Simulation summary

When an intermetallic SrCaSn(110) slab in F-43m (8.2 Å thick layer) is calculated with HSEsol, the calculated minimum direct band gap is 0.591 eV.
We ran HISS on a (100) slab of calcium aluminum selenide (CaAl2Se4) (~7 Å thick, indexed on the ordered crystal's axes, outermost Se replaced by S) and found that its calculated minimum direct band gap is 4.662 eV.
We ran HSEsol on a Rb2TeBr6(101) slab in I4/m (6.2 Å thick layer) and found that its calculated minimum direct band gap is 3.255 eV.
We ran r²SCAN+rVV10 on a two-dimensional crystal of stibnite Sb2S3 in Pnma (2-layer stack) and found that its calculated minimum direct band gap is 1.685 eV. As measured, bulk Sb2S3 (Pnma) has a smallest direct gap of 1.72 eV (single crystal, optical absorption).
We ran HSE06 on a Sr4SbTe2Cl(100) slab in I4/mmm (9.8 Å thick layer) and found that its calculated minimum direct band gap is 1.772 eV.
We ran r²SCAN+D3(BJ)-ATM on the (110) surface of GaTaO4 in I41md (11.6 Å film) and found that its calculated minimum direct band gap is 3.309 eV.
We ran HSE06 on a BaAgSeF(100) slab in P4/nmm (8.6 Å thick layer) and found that its calculated minimum direct band gap is 2.045 eV.
When CsH2N in P21/m is calculated with HSE06, the calculated minimum direct band gap is 3.213 eV.
We ran LDA on Na2TlPS4 in I-42m and found that its calculated minimum direct band gap is 2.659 eV.
When the (010) surface of Cd3HgS4 in Pmn21 (14.3 Å film) is calculated with HSEsol, the calculated minimum direct band gap is 1.896 eV.
We ran HSE06 on Sn2OFBr in Cmme and found that its calculated minimum direct band gap is 2.707 eV.
We ran PBEsol on a Cd5STe4(010) slab in Cm (4.5 Å thick layer) and found that its calculated minimum direct band gap is 2.025 eV.
When the (010) surface of Sr2SbSnP in P21/m (13.2 Å film) is calculated with HISS, the calculated minimum direct band gap is 0.897 eV.
We ran GW (G0W0@r²SCAN) on the (100) surface of Sn3O4 in Pbam (10.9 Å film) and found that its calculated minimum direct band gap is 2.334 eV.
We ran PBEsol on an AuSbS2(010) slab in P-1 (11.6 Å thick layer) and found that its calculated minimum direct band gap is 1.024 eV.
When the (010) surface of BaHOBr in Pnma (8.6 Å film) is calculated with HSE06, the calculated minimum direct band gap is 5.404 eV.